First-principles data

formula	symmetry	system	theory	remark	surface energy [J/m²]
BaAg2VS4	I222	(010) surface plane, 10.5 Å film	GGA-PBEsol	-	0.24
Ti5Co3Al2	P4/mmm	(110) surface plane, 8.1 Å film	GGA-PBEsol	-	1.92
TiMnRhGe	F-43m	(110) surface plane, 12.6 Å film	PET-OMat-S (machine-learned potential)	-	1.80
SrAu5Zn	I-4m2	(100) surface plane, 10.7 Å film	PET-MAD-S 1.6 (machine-learned potential)	-	0.93
Ni5As2	Ibam	(110) surface plane, 10.3 Å film	r²SCAN	-	1.23
Zr2CSi	Pmn21	(100) surface plane, 6.4 Å film	TM	doubtful: it includes the strain energy of another functional's geometry	1.96
MnCo5	P4/mmm	(101) surface plane, 7.1 Å film	GGA-PBEsol	doubtful	3.04
RhCu4Zn5	P4/mmm	(101) surface plane, 8.7 Å film	GGA-PBEsol	-	1.80
Ba2AgCu	R3m	(11-20) surface plane, 6.9 Å film	PET-OMat-S (machine-learned potential)	-	0.38
YTlSeTe	P-6m2	(11-20) surface, 8.4 Å film	GGA-PBEsol	-	0.52
MgMnF4	C2/c	(110) surface plane, 9.2 Å film	WC	doubtful: it includes the strain energy of another functional's geometry	0.66
Zr4TiIn3	I4/mmm	(100) surface plane, 4.3 Å film	DFT-LDA	doubtful: it includes the strain energy of another functional's geometry	1.63
Cu2Al	P-3m1	(10-10) surface plane, 10.7 Å film	PBEsol+D3(BJ)	doubtful: it includes the strain energy of another functional's geometry	2.60
ZrTi3Nb3	P21/m	(100) surface plane, 13.3 Å film	r²SCAN	-	2.08
MnIr5	Cmmm	(010) surface plane, 22.7 Å film	SevenNet-l3i5 (machine-learned potential)	-	2.43
Sc2Ti2Ge2N	I4/mmm	(100) surface plane, 10.0 Å film	r2SCAN+SOC	doubtful: it includes the strain energy of another functional's geometry	1.70
Ni3Si4	C2/m	(010) surface plane, 9.0 Å film	HSE	doubtful: it includes the strain energy of another functional's geometry	1.81
MgIn2Ga	I-4m2	(110) surface plane, 4.4 Å film	SevenNet-l3i5 (machine-learned potential)	-	0.39
Mn2VS4	C2/m	(001) surface plane, 10.4 Å film	r²SCAN	-	1.17
Ti5MnRh4	P4/mmm	(101) surface plane, 5.8 Å film	MACE-MPA-0 (machine-learned potential)	-	2.32
Y5NiAu4	P4/mmm	(101) surface plane, 6.9 Å film	HISS	doubtful: it includes the strain energy of another functional's geometry	1.18
Sc3Zn2Ga	P-3m1	(11-20) surface plane, 9.3 Å film	LDA (VWN)	doubtful: it includes the strain energy of another functional's geometry	1.56
RbScHgBr6	P312	(11-20) surface plane, 14.1 Å film	HSE	-	0.06
CdSnO3	P21/m	(010) surface, 8.1 Å film	HSE	-	1.12